formula & space group & method & result \\
\hline
Pd5Au6Zn & #65 & r²SCAN & Pd 4d PDOS per atom integrated over occupied states 9.5; DOS-weighted average of E − E_F over occupied Pd 4d states -2.22 eV; Au 5d PDOS per atom integrated over occupied states 9.7; DOS-weighted average of E − E_F over occupied Au 5d states -4.26 eV; Zn 3d PDOS per atom integrated over occupied states 10; DOS-weighted average of E − E_F over occupied Zn 3d states -7.43 eV \\
Na3RhH6 & #62 & r²SCAN & energy above the convex hull 0.0 meV atom⁻¹; cohesive energy (E_coh) 2.68 eV atom⁻¹; theoretical density 2.58 g/cc \\